DFT results

P42/mnm phase of SnO2 containing 1.7×10²¹ titanium atoms per cm³ in place of 6.25% of its tin atoms, periodic neutral impurities, r2SCAN lattice of the undoped host, spin-orbit coupling neglected by r2SCAN (remark: not checked against measurements) → cell volume times rms matrix element of the dopant potential between conduction states separated by 0.82 Å⁻¹ and lying 1.90 eV from the band edge 75 eV Å³
Si-terminated C54-TiSi2(111) with one Ti atom 1.8 Å below the surface replaced by Rh, indexed with a < b < c by BEEF-vdW on rescaled rev-vdW-DF2 geometries (remark: the same calculation in rev-vdW-DF2 missed its lab check on pure metals; the clean surface is partly reconstructed) → E_sub (Rh replacing Ti, solid Rh and Ti as references) 0.57 eV, ΔE_seg (this site minus the equivalent site at 4.7 Å depth) -0.18 eV
product complex for the gas-phase ligand-exchange reaction ZrF4 + Si2H6 → ZrHF3 + SiH3SiH2F, spin-zero state by r2SCAN-D4//ωB97X-D3(BJ) (remark: not checked against measurements) → enthalpy change from the free reactants at 298 K 67.4 kJ/mol
bare Cu(111), reaction Ru(tmm)(CO)3 → Ru(CO)3* + tmm* (Ru(tmm)(CO)3 = tricarbonyl(trimethylenemethane)ruthenium) at a full inhibitor layer of benzenethiol (bound by PhSH → C6H5S* + ½ H2; 5.4 per nm²), less one molecule per cell,, 1.48 nm² cell by r2SCAN+rVV10 (remark: not checked against measurements; a lower path may exist; includes a rearrangement of the surface; the inhibitors move aside, over an unknown barrier; the top may be a constrained point on the way into the layer) → E_TS relative to the separated reactants 3.75 eV, E_TS(inhibited) − E_TS(uninhibited), each at its best site 4.29 eV